Calculated properties

Compound & Case & Theory & Remark & Result \\
\hline
a free-standing (110) film of 6 cation layers cut from tetragonal (P42/nmc) ZrO2 & indexed on a 3.6 × 3.6 × 5.2 Å cell, with 1 H2O taken up on each face per 26 Å² cell & r2SCAN+rVV10 & not checked against measurements; it may have no barrier to the lower form; sensitive to the arrangement of H; only metastable; the k-mesh can miss a band edge & higher of the two faces' vacuum levels minus the valence band edge energy 6.84 eV; IE (lower-E$_{vac}$ face) 6.75 eV; electron affinity of the surface with the higher vacuum level 2.59 eV; electron affinity of the surface with the lower vacuum level 2.50 eV; calculated E$_g$ (counting any surface states) 4.2 eV \\
vacuum-separated HfO$_2$ (011) slab containing 8 cation planes and constructed from the non-centrosymmetric orthorhombic structure (space group Pca2_1) & polar axis c, with 1 × (O replaced by N on the positive face and O replaced by F on the negative face) per 37 Å² cell & HSE06 on r2SCAN+rVV10 geometries & this method missed its lab check; the k-mesh can miss a band edge & bulk-referenced ionization potential of the positively polarized surface 7.17 eV; E$_{vac}$ − E$_{VBM}$(bulk) at the negative polar surface 7.32 eV \\
antipolar o-Hf$_{0.5}$Zr$_{0.5}$O$_2$ (210) film (Pbca, freestanding, 12 cation layers thick) & indexed on a 10.0 × 5.2 × 5.1 Å cell, Hf and Zr in alternate planes, bare & one-shot HSE06 on r2SCAN+rVV10 orbitals and geometries & not checked against measurements; the k-mesh can miss a band edge & higher of the two faces' vacuum levels minus the valence band edge energy 6.63 eV; IE (lower-E$_{vac}$ face) 6.45 eV; electron affinity of the surface with the higher vacuum level 1.52 eV; electron affinity of the surface with the lower vacuum level 1.34 eV; calculated E$_g$ (counting any surface states) 5.1 eV \\